At the optB86b-vdW level, a 5-layer stack of WSe2 in AbA BcB AbA BcB AbA stacking (sites lettered from the bottom, anions in capitals) (remark: not checked against measurements; sensitive to the choice of valence shells) shows an interlayer binding energy Eb per interface of 24.83 meV/Å^2.

At the HSE level, gallium on the zirconium site paired with germanium on the zirconium site (Ga_Zr–Ge_Zr) in m-zirconium oxide (charge 0, spin 1/2, about C1 symmetry, nucleus: O with 1 Ge at 1.88 Å and 1 Zr at 2.37 Å, with the most spin) (remark: a lower, rearranged state exists) shows a smallest-magnitude principal value of the ¹⁷O hyperfine tensor of 19.1 MHz, an intermediate-magnitude principal value of the ¹⁷O hyperfine tensor of 21.0 MHz, a largest-magnitude principal value of the ¹⁷O hyperfine tensor of -263 MHz and a core-polarization contribution to the ¹⁷O isotropic hyperfine coupling constant of 81.6 MHz.

According to HSE06 on r2SCAN geometries, a Ga atom (bonded to 5 O; 2.33 Å from the defect) at interstitial H (charge -1; as a hydroxyl; nearest metals Zn at 2.3 Å, Ga at 2.3 Å, In at 2.5 Å, Ga at 2.8 Å and Ga at 3.0 Å) in amorphous In-Ga-Zn oxide (In:Ga:Zn = 1:4:1) (remark: such values missed their lab check; a learned potential made the glass; metals trap two of the electrons, and in HSE06 such forms are almost never as stable as charge +1) has a ⁷¹Ga C_Q of 23.6 MHz.

According to HISS, a vacancy on the Si site near the interface of SiO2 and relaxed Si0.25Ge0.75 (001) (8.0 Å into Si0.25Ge0.75 from interface 1, site bonded to 3 Ge + 1 Si, EF at the Si0.25Ge0.75 VBM, against Si) (remark: one site in one model; includes a wider rearrangement of the stack; the carrier is trapped on other atoms nearby; not converged with the cell's size; not checked against measurements) has a formation energy, charge state +1 of 3.76 eV.

At the r²SCAN level, germanium(II) telluride [R3m] (polar rhombohedral structure, in compression along [0001], other stresses relaxed) (remark: past the first instability in r2SCAN) shows a separation of the germanium–tellurium neighbours most extended by the load at 8% applied compressive strain of 2.849 Å, a separation of the germanium–tellurium neighbours most extended by the load at 10% applied compressive strain of 2.861 Å, a separation of the germanium–tellurium neighbours most extended by the load at 12% applied compressive strain of 2.878 Å, a separation of the germanium–tellurium neighbours most extended by the load at 14% applied compressive strain of 2.920 Å, a separation of the germanium–tellurium neighbours most extended by the load at 16% applied compressive strain of 2.949 Å and a separation of the germanium–tellurium neighbours most extended by the load at 18% applied compressive strain of 2.955 Å.

At the r2SCAN on HSE06 geometries level, oxygen on the nitrogen site paired with zirconium on the aluminum site (O_N–Zr_Al) in wurtzite aluminium nitride [P63mc] (charge 0, spin 1, about Cs symmetry, nucleus: Zr with 4 N at 2.10 to 2.69 Å and 1 O at 2.21 Å, part of the defect and with the most spin) (remark: hardly checked against measurements for such a metal; the ground state is unsure; the orbital term is left out, and may be large; the isotropic part lacks core polarization; in a test radical the isotropic part was over 25% off the all-electron value) shows an anisotropic component (A∥ − A_iso)/2 of the ⁹¹Zr hyperfine tensor of -6.45 MHz.

At the r2SCAN+rVV10 level, the reaction Ta-N + HBr → Ta-Br + H-N of one molecule with one Ta-N bond in Ta3N5 glass (reacting bond 1.94 Å, picked for a low product, attacked Ta CN(N) = 5, leaving N CN(Ta) = 3, angles to the bond 100°/102°, in the product) (remark: a learned potential made the glass; other bonds change too; the molecule falls apart with no barrier; the attacked bond doesn't fully break) shows a r(Ta_attacked–N_leaving) of 2.05 Å, a distance from the molecule-derived Br to the attacked Ta site of 3.09 Å, a d(Br_molecule–H_transferred) of 3.01 Å and a N···H distance (leaving atom to transferred atom) of 1.02 Å.

At the PBEsol at r2SCAN's lattice level, yttrium on the lanthanum site paired with an oxygen self-interstitial (Y_La–O_i) in hexagonal lanthanum(III) oxide (q = +2, 4-coordinate O site, point group C1) (remark: the structure may be metastable in r2SCAN) shows an O–O interatomic distance ranked 2nd shortest at the defect of 1.464 Å and an oxygen–oxygen bond distance (shortest in the defect centre) of 1.462 Å.

At the r2SCAN+rVV10//rev-vdW-DF2 level, Ru(CO)2 adsorbed on Ru(0001) precovered with 9.8 O per nm² (1.02 nm² cell) (remark: the same calculation in rev-vdW-DF2 missed its lab check on clean surfaces; a ligand is bound by another atom than usual) shows a coverage-induced change in adsorption energy from the clean surface (positive if weaker) of 1.06 eV.

According to HSE, niobium on the hafnium site paired with zirconium on the hafnium site (Nb_Hf–Zr_Hf) in monoclinic hafnium dioxide [P21/c] (charge 0, spin 1/2, about C1 symmetry, nucleus: O with 1 Nb at 2.00 Å and 2 Hf at 2.07 to 2.13 Å, 2.0 Å from the atom with the most spin) has a smallest-magnitude principal value of the ¹⁷O hyperfine tensor of -3.53 MHz, an intermediate-magnitude principal value of the ¹⁷O hyperfine tensor of 6.24 MHz, a largest-magnitude principal value of the ¹⁷O hyperfine tensor of 9.38 MHz and a core-polarization contribution to the ¹⁷O isotropic hyperfine coupling constant of 0.59 MHz.

According to CCSD(T)//ωB97X-D3(BJ), the gas-phase dissociative ionization e⁻ + BMe2(SiMe3) → BMe2⁺ + SiMe3 + 2 e⁻ (remark: not checked against measurements) has a thermochemical threshold at 0 K of 9.73 eV.

At the optB88-vdW//rev-vdW-DF2 level, the reaction AlH2(Cp)* → AlH(Cp)* + H* on Al-terminated Ni2Al3(10-11) (remark: the same calculation in rev-vdW-DF2 missed its lab check; an adsorbate's ring lies on the surface, and has nearly left its metal) shows a transition-state energy relative to the adsorbed reactant of 0.53 eV.

At the LAK on r2SCAN geometries level, an O atom (bonded to 1 Ga and 2 Zn; to 1 Ga and 3 Zn without the defect; 3.20 Å from the defect) at interstitial H (charge +1; as a hydroxyl; nearest metals Ga at 2.4 Å, Zn at 2.5 Å, Zn at 2.5 Å, Zn at 2.7 Å and Zn at 2.7 Å) in amorphous gallium-zinc oxide (1:2 Ga:Zn) (remark: such values missed their lab check; a learned potential made the glass; includes a lasting rearrangement of the glass) shows a ¹⁷O quadrupole coupling C_Q (eQV_zz/h) of 3.38 MHz.

At the LAK with a full core hole on r2SCAN geometries level, an O atom (neighbours Zn at 1.90 Å (which has 4 O), In at 2.10 Å (5 O), In at 2.15 Å (6 O)) in amorphous In-Zn oxide (In:Zn = 2:1) (defect-free, quenched sample 2, 1 eV broadening, energy scale calibrated to ZnO's measured peak) (remark: such values missed their lab check; a learned potential made the glass) shows a X-ray absorption onset E_onset at the O K edge (0.25 Mb criterion) of 531.33 eV, a centroid energy of the O K-edge absorption spectrum between 528 and 548 eV of 537.91 eV, an oxygen K-edge absorption peak energy (1st of 2 peaks) of 534.0 eV and an O K-edge absorption peak energy (2nd of 2 peaks) of 537.7 eV.

At the ωB97M-V/C-PCM//B3LYP-D4 level, the silicon nitride wet-etch step in which aqueous HF with H3PO4 breaks the Si-N bond of the model cluster Si(NHSiH3)(NH2)2-NH2 (3 additional explicit water molecules, 1 M preassociated etchant, associative pathway) (remark: this method missed its lab check; ωB97M-V's Si-N barriers are far below those from measured etch rates) shows a Gibbs energy of activation at 25 °C taken as the largest increase from the reactants or any preceding minimum of 82.4 kJ mol⁻¹ and a base-10 logarithm of the per-bond Eyring rate in s⁻¹ at 25 °C and a pre-associated etchant concentration of 1 mol L⁻¹ of -1.6.

According to ωB97M-V//r2SCAN+rVV10, the reaction Mg* + 2 HCl(g) + THF(g) → Mg vacancy holding 2 H + MgCl2(THF)(g) at a top Mg atom (originally bonded to 5 O) on clean MgO(100) slab (A = 1.41 nm² per surface cell) (remark: not checked against measurements) has an energy of the overall reaction per atom removed of -0.25 eV.